Calculated properties

We ran TPSS on a Pb₃S₂Se(10-10) slab (P-3m1) (3.7 Å thick layer) (remark: doubtful: it includes the strain energy of another functional's geometry) and found that its γ_surf is 0.45 J m-2.

We ran PBEsol on an ordered Zr₀.₅Ti₀.₅N(110) slab (P4/mmm) (6.6 Å thick layer) and found that its electronic DOS in a window of about ±0.2 eV centered on the Fermi energy is 0.432 states/eV per atom.